ωB97X-D3(BJ) run on gaseous ZrBr2⁻, doublet, anion of: zirconium dibromide (remark: a ground state's spin is unsure) finished: Zr-Br distance (center to ligand) = 2.557 Å, Br-Zr-Br angle = 180 degrees
PBE0-D3(BJ) run on gaseous ZrBr4 finished: Zr-Br distance (centre to ligand) = 2.462 Å, intrinsic atomic orbital charge on the central Zr = 1.09 e, Bader charge on the central Zr = 2.21 e